We ran DD-PBE0 + transition-state theory with r2SCAN prefactors on amorphous indium zinc oxide (In:Zn = 1:1 in atomic ratio) with interstitial oxygen (site average) (remark: a learned potential made the glass; not checked against measurements; it may sooner change its charge at most sites; a lower hop is often missed) and found that its log10(rate/s⁻¹) of O-O bond migration to a new O pair, lowest barrier, q = 0, T = 100 °C is -7.7, its log10(rate/s⁻¹) of O-O bond migration to a new O pair, lowest barrier, q = 0, T = 250 °C is -1.7 and its log10(rate/s⁻¹) of O-O bond migration to a new O pair, lowest barrier, q = 0, T = 400 °C is 1.6.
When a complex of a nitrogen dopant on an oxygen site and a lanthanum dopant on a hafnium site (NO–LaHf) in monoclinic HfO2 (charge -1, spin 1/2, on the O site with 4 Hf at a mean 2.20 Å, about C1 symmetry, nucleus: Hf with 6 O at 2.04 to 2.29 Å and 1 N at 2.22 Å, 2.22 Å from the atom with the most spin) is calculated with r2SCAN on HSE06 geometries (remark: this charge is never the stable one; the isotropic part lacks core polarization), the isotropic component of the ¹⁷⁷Hf hyperfine tensor is -13.3 MHz and the axial part (A∥ − A_iso)/2 of the ¹⁷⁷Hf hyperfine tensor is 1.17 MHz.
When layered hexagonal (held flat) GaN with Ca on 8.33% of the cation sites and Si on 8.33% of the cation sites (clamped to the wurtzite phase's (0001) plane at 0% biaxial strain, one quasi-random Ga40Ca4Si4N48 cell) is calculated with LDA (remark: not checked against measurements), the a-axis lattice constant is 3.176 Å and the lattice constant c is 4.978 Å.
We ran HSE06 on a complex of a germanium dopant on a silicon site and a carbon dopant on a silicon site (GeSi–CSi) in low quartz (SiO2) (charge-state-specific ground-state geometry) (remark: the supercell may bias an open shell's anisotropy; not checked against measurements) and found that its lowest eigenvalue of the elastic dipole tensor in charge state +1, with the Fermi level at the VBM (positive for lattice expansion) is -6.5 eV, its elastic dipole tensor, middle principal component, q = +1, E_F at VBM, positive if the defect expands the lattice is -5.4 eV and its elastic dipole tensor, max. principal value (q = +1, E_F at VBM, > 0 for expansion) is 2.5 eV.
When Bi on Al's site in alpha-Al2O3 (space group R-3c) (charge -1, spin 1/2, about C3 symmetry, nucleus: Bi with 3 O at 2.14 Å, part of the defect and with the most spin) is calculated with PBEsol on HSE06 geometries, the Voronoi atomic spin population ρ is 0.452 electrons.
We ran r2SCAN+rVV10//rev-vdW-DF2 on the reaction Mo(C6H6)(CO)3* → Mo(C6H6)(CO)2* + CO* on Mo(110) precovered with 1.7 C6H6 per nm² (1.75 nm² cell) (remark: the same calculation in rev-vdW-DF2 missed its lab check on clean surfaces' barriers; the barrier may be too high, as the path starts above the reactants' lowest state; the clean surface's value is doubtful) and found that its ΔE_a,app (covered − clean), with gas-phase reference states is 0.12 eV.
When Ta/wurtzite ZnO(10-10) (single adatom, bare surface) (allowing chemical reaction with the surface) is calculated with PBEsol (remark: the same calculation in r2SCAN+rVV10 missed its lab check; may include a change of the surface itself; it reacts with the surface, and a lower structure may well be missing), the adsorption energy relative to the isolated gas-phase atom (positive = exothermic) is 9.45 eV.
When the reaction Pt(CH3)2(CO)2* → Pt(CH3)2(CO)* + CO* on Si-terminated PtSi(011) (axes b < a < c) precovered with 17.7 Pt per nm² (slab area 1.58 × 10⁻¹⁴ cm² per cell) is calculated with rev-vdW-DF2, the length of the breaking Pt-C bond in the transition state is 2.48 Å, the TS imaginary mode frequency with a frozen slab (absolute value) is 108 cm-1, the net QTAIM charge on the adsorbate in the transition state is 0.01 e and the zero-point energy correction to the forward activation energy is -0.02 eV.